Formula; Space group; System; Functional; Remark; Result
tetragonal Ni3CuAl4; #123; -; LAK; doubtful: it includes the strain energy of another functional's geometry; enthalpy of formation -0.52 eV atom⁻¹
trigonal Ca2YS3; #164; -; DFT (LDA); -; enthalpy of formation -2.34 eV atom⁻¹
Zn3S2Te; Imm2; -; Stillinger-Weber (force field); -; lowest optical-branch frequency at the BZ center (negative for an imaginary mode) 96.75 cm-1
monoclinic Cu2HgSnSSe3; #8; -; DFT-r2SCAN; -; highest phonon frequency at q = 0 for the cell used in the calculation 307.3 cm-1
tetragonal Y3Ru2In; #123; (110)-plane biaxial strain: +2%, cell clamped out of plane; DFT-PBEsol; -; lowest optical-branch frequency at the BZ center (negative for an imaginary mode) 57.99 cm-1
rhombohedral ordered Pd3Te1.5Se0.5; #146; -; MS1; -; mean atomic volume 20.3 Å³ per atom
orthorhombic Si2CN4; #41; +2.4% [100] uniaxial strain; GFN1-xTB (tight binding); -; "strain-induced change in total energy 3.097 meV/atom; uniaxial stress (tension positive) 2.925 GPa"
trigonal Sn3S2Se4; #156; -; r2SCAN+D3(BJ); -; mean atomic volume 25.2 Å³ per atom
SrNi2Si2N; I4/mmm; -; MACE-MPA-0 (machine-learned potential); -; enthalpy of formation -0.77 eV atom⁻¹
orthorhombic Cd2OSe; #62; -; DFT-r2SCAN; -; lowest optical-branch frequency at the BZ center (negative for an imaginary mode) 23.70 cm-1
hexagonal BN; #187; -4.5% [1-100] uniaxial strain; GFN1-xTB (tight binding); -; "strain-induced change in total energy 47.52 meV/atom; uniaxial stress (tension positive) -36.83 GPa"
Mo2RuNi; Cmmm; -; MACE-MPA-0 (machine-learned potential); without LO-TO splitting; highest Γ-point phonon frequency 181 cm-1
monoclinic MgBeCd4Se2Te4; #5; -; PET-OMAD-S+D3(BJ) (machine-learned potential); -; "S-wave velocity of the polycrystalline material 1.638 km s⁻¹; Debye temperature derived from elastic moduli 179.9 K"
Cu2GaZn3; P-4m2; -; r2SCAN+rVV10; -; mean atomic volume 15.2 Å³ per atom
hexagonal NaGeP; #186; -; DFT-PBEsol; -; "lowest optical-branch frequency at the BZ center (negative for an imaginary mode) 43.27 cm-1; relative permittivity εr (electronic contribution, averaged over directions) 10.73; κl,avg (300 K) 5.290 W/m-K; phonon thermal conductivity perpendicular to the c-axis at 300 K 6.893 W/m-K; phonon thermal conductivity along the c-axis at 300 K 2.085 W/m-K; directionally averaged lattice thermal conductivity at 300 K without isotope scattering 5.560 W/m-K"
tetragonal Ga3P2Sb; #119; pressure: 6 GPa; DFT-r2SCAN; -; relative change in volume ΔV/V0 -6.742 %
tetragonal AuBGeO4; #82; -; MS2; -; computed electronic band gap 0.53 eV
cubic LiZrRhSi; #216; -; DFT-PBEsol; -; mean atomic volume 14.3 Å³ per atom
orthorhombic Zr3As2O3; #63; -; SevenNet-l3i5 (machine-learned potential); -; enthalpy of formation -1.95 eV atom⁻¹
TiCuAl4; P4/mmm; -; MACE-MPA-0 (machine-learned potential); -; mean atomic volume 17.9 Å³ per atom
trigonal NbSi3C4; #156; -; DFT-PBEsol; -; enthalpy of formation -0.05 eV atom⁻¹
tetragonal Mg4PdAl; #97; -; DFT-r2SCAN; -; mean atomic volume 19.5 Å³ per atom
tetragonal ordered Ti3Ni2In0.5Ga0.5; #139; -; DFT-HSE06; -; computed electronic band gap 0.00 eV
monoclinic AlBP2; #8; -; DFT (LDA); -; formation energy referenced to the P63mc phases of BP and AlP 259.4 meV/atom